* Ni2AuSn (Cmcm), (001) surface, 8.6 Å film: DFT (PBEsol) average nearest-neighbor distance 2.578 Å, film thickness (nucleus to nucleus) 6.919 Å, closest atom–atom distance 2.513 Å
* MnZnCoGaN (Pmmm): PET-OMat-S (machine-learned potential) formation energy referenced to the P4/mmm phases of Mn<sub>2</sub>CoGaN and Zn<sub>2</sub>CoGaN 64.05 meV atom⁻¹
* GeSi<sub>2</sub> (C2/m), neutral Ge vacancy (V<sub>Ge</sub>) (next to 3 Ge and 1 Si), calculated in a cell of 72 atoms: GFN1-xTB (tight binding) calculated HOMO-LUMO energy gap ΔE<sub>HL</sub> 0.000 eV
* SrCuNiAs<sub>2</sub> (I-4m2), (100) surface plane, 6.2-Å-thick slab: DFT (PBE) D(E) averaged from about 0.2 eV below to about 0.2 eV above E<sub>F</sub> 0.559 states/eV per atom
* MgCd2Zn2S5 (R3m), P substituting for S (site 2 of 5), 1 in 20: SevenNet-l3i5 (machine-learned potential) energy of substitution 2.40 eV
* AlSb (I-4m2), (100) surface plane, 5.5-Å-thick slab: DFT (PBE) average nearest-neighbor distance 2.903 Å, film thickness (nucleus to nucleus) 3.495 Å, closest atom–atom distance 2.903 Å
* NbWMo<sub>2</sub>Te<sub>8</sub> (P-6m2): DFT (PBE) (remark: doubtful: it includes the strain energy of another functional's geometry) ΔE<sub>f</sub> -0.26 eV atom⁻¹
* ordered BaSe<sub>0.75</sub>S<sub>1.25</sub> (P1): DFT-LDA (remark: doubtful) orientationally averaged electronic relative permittivity ε<sub>r</sub>,∞ 7.082, directionally averaged long-wavelength refractive index 2.661
* ordered Sn<sub>0.25</sub>Si<sub>0.75</sub> (Pmma), (100) surface plane, hydrogen-terminated film, 6.0 Å thick: DFT (PBE) calculated bandgap energy 0.92 eV
* Si2N2O (Cmc21), neutral Si vacancy, 30-atom cell: DFT (PBEsol) M<sub>tot</sub> per cell 4.001 μB, largest atomic spin magnetic moment 0.613 μB
* hcp Cd, substitutional Au atom (Au<sub>Cd</sub>), substitution level 1/36: DFT (PBEsol) unit cell dimension a 2.924 Å, lattice constant c 5.616 Å, mean dopant–neighbour distance over the 12 closest atoms 3.042 Å, relative change in volume per atom -1.100 %
* ordered NaAl<sub>0.5</sub>Ga<sub>0.5</sub>F<sub>4</sub> (Amm2): r2SCAN meta-GGA calculated bandgap energy 6.68 eV
* MgGeO<sub>3</sub> (C2/m), (100) surface plane, 11.6-Å-thick slab: r2SCAN meta-GGA VBM depth below vacuum 7.14 eV
* ordered BaZr<sub>0.5</sub>Ti<sub>0.5</sub>O<sub>3</sub> (Fm-3m), Nb replacing Ti (Nb<sub>Ti</sub>), substitution level 1/4: HSE06 hybrid DFT (remark: doubtful) M<sub>tot</sub> per cell 0.500 μB, largest atomic spin magnetic moment 0.103 μB
* C15 HfZn<sub>2</sub> (Fd-3m), neutral interstitial B (B<sub>i</sub>), 24-atom host supercell, Zn-rich regime: r2SCAN meta-GGA E<sub>f</sub> 1.32 eV
* CdHgZnS<sub>3</sub> (P3m1), Ag replacing Cd (Ag<sub>Cd</sub>) (site 2 of 2), 25% Ag doping: DFT (PBE) (remark: doubtful) M<sub>tot</sub> per cell 0.153 μB, largest atomic spin magnetic moment 0.033 μB